We ran DFT-HSE06 on O on N's site next to P on Si's site in β-Si3N4 (P63/m) (charge -1, spin 1/2, on the N site with 3 Si at a mean 1.73 Å, about C1 symmetry, nucleus: N with 3 Si at 1.72 to 1.74 Å, 3.03 Å from the atom with the most spin) (remark: this charge is never the stable one) and found that its smallest-magnitude principal value of the ¹⁴N hyperfine tensor is 2.93 MHz, its principal component of A(¹⁴N) with the second-largest magnitude is 3.01 MHz, its largest-magnitude principal value of the ¹⁴N hyperfine tensor is 8.29 MHz and its part of the ¹⁴N hyperfine constant a_iso due to core-electron spin polarization is -1.58 MHz.